Compound  Symmetry  Case  Functional  Result
cubic V2HfO7  Pa-3  (100) face  r2SCAN  surface energy per unit area 0.56 J/m^2
ZnY5Te4  I4/m  -  r2SCAN  room-temperature resistivity 53.8 micro-ohm cm